Simulation summary

Calculations on a C dopant on a N site (next to 2 B) in a sheet of AlBN2 (1 in 16) with optB88-vdW yield an E_vac − E_CBM of 4.43 eV. Calculations on ordered InSe0.5S0.5 (Cm, No. 8) with HSE06@PBE yield a calculated bandgap of 1.21 eV. With HSE06@PBE, we obtain for a 2D form of 4H-SnSe2 (1 layer) a calculated bandgap of 1.38 eV. Experimentally, bulk SnSe2 (trigonal, P-3m1) has a band gap of 0.97 eV (indirect). With GGA-PBE, we obtain for the (11-20) surface of Ge5Si2C (P3m1) (7.5 Å film) an E_vac − E_VBM of 4.58 eV.